First-principles data

According to r2SCAN-D4/SMD//B3LYP-D4, the aqueous cleavage of the Si-Si bond of Si(OH)3-SiH2F (a cluster model of silicon) by F⁻ (3 further explicit waters, etchant at 1 mol/L, associative path) (remark: this method missed its lab check) has a G_rel of the reactant complex (RC) at 25 °C, with the infinitely separated reactants set to zero of 3.3 kJ mol⁻¹, a relative Gibbs energy of TS1 (Si-F formation, 25 °C, separated reactants taken as zero) of 23.6 kJ mol⁻¹, a ΔG(INT) vs. separated reactants (adduct, 25 °C) of 14.7 kJ mol⁻¹, a Gibbs free energy of TS2 (Si–Si cleavage and H transfer) relative to the separated reactants at 25 °C of 50.1 kJ mol⁻¹ and a free energy of the product complex with respect to the isolated reactants at 25 °C of -97.9 kJ mol⁻¹.

At the r²SCAN level, the (C_Si + Bi_Si) complex in Si (silicon) (N↑ − N↓ equivalent to 0 μB at q = +1 and 1 μB at q = 0) shows a configuration coordinate displacement ΔQ for the +1/0 transition of 1.67 amu^½ Å and a largest atom displacement on changing charge state, +1/0 of 0.26 Å.

At the PBEsol (partly with r2SCAN force constants) + T-matrix and Boltzmann transport level, a W_Si center in zinc blende silicon carbide (charge q = 0, 2S = 2) (remark: the same calculation in r2SCAN missed its lab check; leaves out scattering by the defect's spin or reorientation; from a small supercell, whose images affect the defect strongly; the force constants are rough; sensitive to a small gap between the defect's levels) shows a 300 K lattice thermal conductivity at a defect density of 1E17 cm-3 of 479 W/mK, a kL (300 K, defect conc. 1e18 cm⁻³) of 458 W/mK, a phonon contribution to the thermal conductivity at 300 K with 1 × 10¹⁹ defects per cm³ of 361 W/mK and a phononic thermal conductivity at 300 K with 1 × 10²⁰ defects per cubic centimeter of 162 W/mK.

At the HSE06 ΔSCF on r2SCAN+rVV10 geometries level, an F atom (in C5HF6O2; bonded to C, and to Ga of the surface) of reacted hexafluoroacetylacetone (enol) (split into C5HF6O2 (on Ga and N) and H (on N)) on bare, unpassivated (10-10) GaN (1.01 nm⁻² coverage) (remark: its lab check passed, but had no case like this; other products may be lower) shows a F 1s core ionization energy (relative to the vacuum level of the surface with no adsorbate, calibrated using one experimental peak) of 692.56 eV.

At the transition-state theory on RPBE with r2SCAN+rVV10's prefactor level, a single Pt adatom at a densely packed step edge of W(110) (remark: the same calculation in r2SCAN+rVV10 missed its lab check on barriers) shows a terrace diffusion hop rate per path at 25 °C of 140 s⁻¹, a terrace diffusion hop rate per path at 100 °C of 13000 s⁻¹, a terrace diffusion hop rate per path at 250 °C of 2.3e+06 s⁻¹ and a terrace diffusion hop rate per path at 400 °C of 3.9e+07 s⁻¹.

According to harmonic transition-state theory on r2SCAN+rVV10//rev-vdW-DF2, the splitting of surface-bound CHOH into surface-bound COH and one hydrogen adatom on the silicon/titanium-terminated (131) face of C54 TiSi2 (a-axis shortest, c-axis longest) (remark: the same calculation in rev-vdW-DF2 missed its lab check on barriers) has a base-10 logarithm of the forward reaction rate constant in s⁻¹ at 200 °C of 4.0, a base-10 logarithm of the forward reaction rate constant in s⁻¹ at 300 °C of 5.6, a base-10 logarithm of the forward reaction rate constant in s⁻¹ at 400 °C of 6.7 and a 300 °C reverse rate constant per site at unit coverages, log10(k/s⁻¹) of 8.4.

At the spin-polarized r2SCAN+rVV10 on geometries relaxed without spin level, a shorted capacitor of polar (Pca21) Hf0.5Zr0.5O2 (001) between Ti-ended TiN(111) electrodes (8 cation planes thick, ordered alloy, rock-salt TiN strained to fit the film, abrupt single-domain model, polarization counted from cubic fluorite, with Nb in place of the metal of the electrode's first plane at its top interface, polarized away from the top interface) (remark: the same calculation in HSE06 missed its lab check; the film became distorted at an interface) shows a conduction-band offset from the electrode Fermi level (P away from the interface) of 1.00 eV, a Schottky barrier for electrons ΦBn (P toward the contact) of 0.39 eV, a hole injection barrier at the electrode from which the polarization points away of 3.58 eV and a φBp at the interface where P points from the film into the electrode of 4.19 eV.

At the HSE level, an O atom (bonded to 2 Si at 1.61 to 1.64 Å with an angle of 147°; 2.4 Å from the defect's centre; 0.6 Å into the amorphous Si4O5N2 from the interface) at a regular Si-Si bond with added F (charge 0; spin moment 1 μB; 0.9 Å into the Si from the interface) in a stack of Si4O5N2/Si(001) interface (remark: one small model of the interface; a bond of the stack has broken) shows a net charge on O from ground-state IAO population analysis of -0.90 e.

According to PBEsol ΔSCF on r2SCAN+rVV10 geometries, an In atom (bonded to 3 Cl, and to 3 O of the surface) of intact adsorbed InCl3 on bare α-Al2O3(0001) (coverage 0.73 per nm²) (remark: not checked against measurements) has an In 3d5/2 chemical shift referenced to the indium atom bonded to 3 Cl in the free InCl3 molecule of -2.13 eV.

According to rev-vdW-DF2//r2SCAN+rVV10, the etch step *Ru + *I → RuI(g) (the Ru is an adatom, and takes I from the terrace) on I-covered Ru(0001) (1.0 I atoms per nm² on the terrace) (simulation cell with a 1.01 nm² cross-section parallel to the surface) (remark: not checked against measurements; its electronic state is in doubt; the products lie above the transition state; the saddle covers only part of the step) has a reaction barrier of 0.17 eV.

According to harmonic transition-state theory on rev-vdW-DF2, the H-elimination step cyclo[CH2CH2CHCHCH2CHCHCH]* → cyclo[CCH2CH2CHCHCHCH2CH]* + H* on an Ir(100) slab (remark: this method missed its lab check on barriers) has a base-10 logarithm of the forward reaction rate constant in s⁻¹ at 200 °C of 8.9, a base-10 logarithm of the forward reaction rate constant in s⁻¹ at 300 °C of 9.7, a base-10 logarithm of the forward reaction rate constant in s⁻¹ at 400 °C of 10.2 and a 300 °C reverse rate constant per site at unit coverages, log10(k/s⁻¹) of 7.1.

According to r2SCAN+rVV10, Ta(NMe2)5 adsorbed on fluorinated anatase TiO2(101), with 5.2 terminal F and 5.2 bridging F per nm² (0.86 intact molecules per nm²) (remark: not checked against measurements; the gap nearly closes, so it's sensitive to the cell and method) has an E_slab+ads − E_slab − E_ads,free of -1.75 eV.